* monoclinic ZrO₂ (P2₁/c), substitutional ruthenium on the zirconium site, charge -1, spin 1/2, about C1 symmetry, nucleus: Zr with 7 O at 2.05 to 2.29 Å, 3.33 Å from the atom with the most spin: PBEsol on HSE06 geometries (remark: hardly checked against measurements for such a metal; the isotropic part is numerically unsure by about 3 MHz; the isotropic part lacks core polarization) isotropic component of the ⁹¹Zr hyperfine tensor -10.9 MHz